Calculated properties

TiMoCo<sub>2</sub>Ge<sub>2</sub> (P-4m2, No. 115) by r2SCAN+rVV10 → shear modulus G 106 GPa, modulus of elasticity 269 GPa
FePtSi<sub>2</sub> (P2<sub>1</sub>/c, No. 14) by r²SCAN → E<sub>f</sub> -0.46 eV per atom
Mn<sub>2</sub>Al<sub>9</sub> (C2/m, No. 12) by r²SCAN → largest atomic magnetic moment 2.27 Bohr magnetons, magnetisation μ<sub>0M</sub> 0.00 T, absolute value of the spin polarization at E<sub>F</sub> 0.00 %, energy gain of the FM state over the most stable alternative spin configuration -99 meV per magnetic atom
VRu<sub>3</sub> (Pm-3m, No. 221) by r²SCAN → incompressibility 301 GPa
LuOsPd (P1) by r²SCAN → average volume per atom 17.8 Å3/atom
Mg<sub>2</sub>FeO<sub>3</sub> (P2<sub>1</sub>/m, No. 11) by r2SCAN+U → average volume per atom 9.6 Å3/atom
Nb<sub>2</sub>SiO<sub>7</sub> (P2/c, No. 13) by r2SCAN+rVV10 → E<sub>f</sub> -2.92 eV per atom
LaGa<sub>3</sub>O<sub>3</sub> (Pc, No. 7) by r²SCAN → E<sub>f</sub> -2.02 eV per atom
SrLa<sub>2</sub>GeO<sub>6</sub> (C2/m, No. 12), nonmagnetic calculation by r2SCAN+U → average volume per atom 14.0 Å3/atom
LaYCo<sub>2</sub>C<sub>2</sub> (Cm, No. 8) by PBEsol+DMFT at 600 K with a fixed double counting, paramagnetic → DMFT bandgap E<sub>g</sub> in the PM phase 0.0 eV, effective mass enhancement from dynamical mean-field theory 1.43, linear specific-heat coefficient γ (DMFT, per f.u.) 15.8 mJ/(mol K²), largest equal-time local moment along one axis in DMFT 1.49 Bohr magnetons, maximum persistent local magnetic moment along one axis in the paramagnetic state (DMFT) 0.38 Bohr magnetons
AgSbTe (P-1, No. 2) by r2SCAN+rVV10 → calculated density 6.58 g/cm3, atomization energy per atom 2.84 eV per atom, density of states at the Fermi energy 0.03 per eV per atom
AlTiSe<sub>3</sub> (Pm, No. 6) by r2SCAN+rVV10 → calculated density 4.55 g/cm3, energy above the convex hull of competing phases 51 meV/atom, atomization energy per atom 4.49 eV per atom
MnNb2N3 (C2/m) by r²SCAN → largest atomic magnetic moment 3.86 Bohr magnetons, magnetisation μ<sub>0M</sub> 0.00 T, absolute value of the spin polarization at E<sub>F</sub> 0.00 %, energy gain of the FM state over the most stable alternative spin configuration -99 meV per magnetic atom
La<sub>3</sub>RuSn (Pnma, No. 62) by r²SCAN → magnetic moment per atom 0.00 μ_B/atom
kesterite Cu<sub>2</sub>ZnSiS<sub>4</sub> (I-4, No. 82) by AFQMC on cohesion (against r2SCAN) → AFQMC correction to the cohesive energy 0.02 eV per atom
Cu<sub>2</sub>PO<sub>4</sub> (C2/c, No. 15) by r2SCAN+rVV10 → largest atomic magnetic moment 0.42 Bohr magnetons, magnetisation μ<sub>0M</sub> 0.00 T, energy gain of the FM state over the most stable alternative spin configuration -7 meV per magnetic atom